First-principles data

According to r²SCAN, Sc2VIr5B2 (P4/mbm, #127) has a mean atoms-in-molecules (AIM) basin volume for Sc of 9.4 Å³, a mean atoms-in-molecules (AIM) basin volume for V of 9.3 Å³, a mean atoms-in-molecules (AIM) basin volume for Ir of 18.7 Å³ and a mean atoms-in-molecules (AIM) basin volume for B of 6.5 Å³.

According to r²SCAN, HfTiGe (I4/mmm, #139) has an elastic constant C11 of 185 GPa, an elastic constant C12 of 121 GPa, an elastic constant C13 of 87.9 GPa, an elastic constant C33 of 290 GPa, an elastic constant C44 of 88.9 GPa and an elastic constant C66 of 139 GPa.